Calculated properties

Formula & Space group & System & Method & Remark & Result \\
\hline
(101) face of α-cristobalite (SiO2) bearing 4.9 single silanols (≡Si–OH) per square nanometre & - & reaction O-AlMeCl* + H2O2 → O-AlCl(OOH)* + CH4 (co-reactant's ligand exchange; following O-H* + AlMe2Cl → O-AlMeCl* + CH4; the grafted Al is bonded to one O and one OH of the surface), 1.63 nm² cell & r2SCAN+rVV10 & - & Δμ⊥ per cell after the step vs. the surface before it (positive outward, any gas product removed) 0.43 e Å \\
gas-phase dissociative ionization e⁻ + ScCl2(NEt2) → ScCl2⁺ + NEt2 + 2 e⁻ & - & - & r2SCAN-D4//ωB97X-D3(BJ) & not checked against measurements & thermochemical onset at 0 K 10.74 eV \\
Hf(NH2)Br3* → HfBr3* + NH2* on Hf/N-terminated HfN(100) & - & - & rev-vdW-DF2 & this method puts whole depositions too far uphill & ΔrE for separately adsorbed species 1.39 eV \\
bare monoclinic HfO2(001) & - & Si atom (bonded to 3 H and Si, and to O and Hf of the surface) of intact adsorbed Si2H6, coverage 0.95 per nm² & r2SCAN ΔSCF on r2SCAN+rVV10 geometries & not checked against measurements; the surface is metastable, as it has a lower form; at best metastable, as a reacted form is lower; a bond of the surface opens & Si 2p3/2 core-level shift with respect to Si bound to 3 H and another Si in gaseous Si2H6 0.33 eV; Si 2p3/2 chemical shift in the initial-state approximation, referenced to silicon bonded to 3 H and one Si in the free Si2H6 molecule 1.99 eV; core-hole screening contribution to the Si 2p3/2 binding energy shift with respect to Si bound to 3 H and another Si in gaseous Si2H6 -1.66 eV \\
the gas-phase ligand exchange InH2F + AlH3 → InH3 + AlH2F & - & - & ωB97X-D3(BJ) & - & r(In–H) for the bond formed in the first product 1.72 angstrom; Mayer bond order between the newly bonded In and H atoms in the first product 0.96; net atomic charge of In in the first product by Hirshfeld partitioning 0.45 e; length of the newly formed Al–F bond in the second product 1.66 angstrom; Mayer bond order of the new Al-F bond in the second product 1.08; Hirshfeld charge on Al in the second product 0.61 e \\
surface step NH2* + O* ⟶ NH* + OH* on Mo5Si3(110) terminated by Si & - & - & harmonic transition-state theory on RPBE//rev-vdW-DF2 & - & log10 of the forward reaction rate per site in s⁻¹ at unit coverages and 200 °C -5.2; log10 of the forward reaction rate per site in s⁻¹ at unit coverages and 300 °C -2.0; log10 of the forward reaction rate per site in s⁻¹ at unit coverages and 400 °C 0.2; log10 of the reverse reaction rate per site in s⁻¹ at unit coverages and 300 °C 2.2 \\
amorphous In-Ga-Zn-O (In:Ga:Zn = 2:3:1) & - & O atom (bonded to 1 In and 2 Ga; 2.79 Å from the defect) at an O vacancy (charge 0; the missing O was bonded to 2 In and 2 Ga; nearest metals Ga at 1.7 Å, In at 1.9 Å, Ga at 2.6 Å, In at 2.7 Å and Ga at 3.6 Å) & LAK on r2SCAN geometries & such values missed their lab check; a learned potential made the glass & ¹⁷O NMR quadrupolar coupling parameter C_Q 3.81 MHz \\
zircon-type hafnium silicate & - & Al–B complex (Al_Si–B_Si), charge -1, spin 1/2, about Cs symmetry, nucleus: Hf with 8 O at 2.08 to 2.36 Å, 2.36 Å from the atom with the most spin & DD-PBE0 on HSE06 geometries & the isotropic part lacks core polarization & isotropic hyperfine coupling constant of ¹⁷⁷Hf -10.6 MHz; axial part (A∥ − A_iso)/2 of the ¹⁷⁷Hf hyperfine tensor -0.52 MHz \\
reaction MoO2(acac)2* → MoO(acac)2* + O* on Mo(321) precovered with 5.4 CO per nm² & - & 1.67 nm² cell, acac: acetylacetonate & harmonic transition-state theory on r2SCAN+rVV10//rev-vdW-DF2 & the same calculation in rev-vdW-DF2 missed its lab check on clean surfaces' barriers; the surface itself rearranges; the layer rearranges into a higher form than its reference, and a lower one may exist; may be too fast, as any rise to the separated fragments isn't counted & log10 of the forward rate coefficient in s⁻¹ at 200 °C 6.9; log10 of the forward rate coefficient in s⁻¹ at 300 °C 8.1; log10 of the forward rate coefficient in s⁻¹ at 400 °C 9.0; log10(reaction probability per collision from the gas) at 300 °C, site blocking by the layer ignored 0.0 \\
Be atom occupying an Ru site in amorphous Ru70Ta30 & - & mean over sites & r²SCAN & not checked against measurements; a learned potential made the glass & substitution energy with bulk Be and bulk Ru as reference states -0.35 eV \\
ScAl & Pm-3m & Ca diffusion via vacancies, starting from Ca on Al's site and a vacancy of Al, whose lowest pair has Ca moved to Sc's site & r²SCAN & not checked against measurements; the whole cell distorts, so it may depend on the cell's size; an upper bound; activation energies built on it missed their lab check & activation energy for migration in three dimensions 3.12 eV; energy of the highest solute–vacancy exchange transition state above the lowest-energy solute–vacancy pair 0.75 eV \\
m-HfO2 (001) slab in vacuum (P21/c, 6 cation layers) & - & 2×1 cell, bare, doped with 2 In for Hf and 1 O vacancy per 53 Å² cell, dopants in the second cation layer & one-shot HSE06 on r2SCAN+rVV10 orbitals and geometries & the same calculation in r2SCAN+rVV10 missed its lab check & In segregation energy relative to the film centre, negative when favourable -0.099 eV per In \\
OH⁻-induced rupture of the Si–H bond of SiH2(OH)-H in aqueous media & - & 3 further explicit waters, etchant at 1 mol/L, associative path & ωB97M-V/SMD//B3LYP-D4 & this method missed its lab check; the change with temperature is unreliable & largest free energy barrier at 80 °C measured from the reactants or any preceding minimum 57.5 kJ mol⁻¹; log10 of the Eyring rate constant per bond (s⁻¹) at 80 °C and 1 M etchant 4.4 \\
reaction Cu(hfac)(cod)* → Cu(cod)* + hfac* on Al-terminated θ-CuAl2(001) precovered with 3.8 C2H5 per nm² & - & 1.83 nm² cell, cod: 1,5-cyclooctadiene, hfac: hexafluoroacetylacetonate & rev-vdW-DF2 & this method missed its lab check on clean surfaces' barriers; the layer rearranges into a higher form than its reference, and a lower one may exist & apparent activation barrier, referenced to the gas-phase reactant -2.13 eV \\
diamond cubic Si & Fd-3m & Bi on Si's site next to interstitial Si, charge 0, spin 1/2, about Cs symmetry, nucleus: Si with 4 Si at 2.32 to 2.37 Å, 5.11 Å from the atom with the most spin, mean of 2 alike & PBEsol on HSE06 geometries & - & spin density integrated over the atom's Voronoi cell 0.023 electrons \\
adsorbate-free Co(0001) surface & - & ordered monolayer of the carboxylic acid C7H5F9O2 (R-COOH → RCOO* + ½ H2, R = 1H,1H,2H,2H-perfluorohexyl), 2.72 molecules per nm², 1 per cell & rev-vdW-DF2 & this kind of calculation missed its lab check & monolayer thickness (top atom of the uncoated surface to top atom of the molecules, excluding H) 9.0 angstrom \\